Calculated properties

| crystal | functional | remark | vacancy-mediated migration barrier of substitutional P on Ir sites along [1-10], as an P–vacancy pair [eV] | vacancy-mediated migration barrier of substitutional P on Ir sites along [33-2], as an P–vacancy pair [eV] | P interstitial/interstitialcy migration energy, [1-10] direction [eV] | P interstitial/interstitialcy migration energy, [33-2] direction [eV] |
|---|---|---|---|---|---|---|
| grain-boundary diffusion of P along the Σ11 (113)[1-10] symmetric tilt boundary of fcc Ir | DFT-r2SCAN | this method missed its lab check | 1.83 | 2.24 | 2.28 | 2.99 |